Simulation summary

bare TiN(100), tricarbonyl(trimethylenemethane)ruthenium adsorbed on a full inhibitor layer of 2,2,6,6-tetramethyl-3,5-heptanedione (enol) (bound by Hthd → C11H19O2* + ½ H2; 1.7 per nm²), less one molecule per cell,, 1.78 nm² cell by r2SCAN+rVV10 (remark: its electronic state is in doubt) → shortest adsorbate–surface O–Ti distance (O of the adsorbate, Ti of the surface) 2.15 Å, shortest adsorbate–surface C–Ti distance (C of the adsorbate, Ti of the surface) 2.13 Å, z-position of the precursor Ru relative to the top heavy atom of the undisturbed layer -2.2 Å, q_Bader of the adsorbed molecule -1.20 e